Calculated properties

r²SCAN gives HfZrTiAlN in Pmma (superlattice with 2/2 periodicity) a mean distance from Ti to its 2 nearest neighbours of 2.127 Å.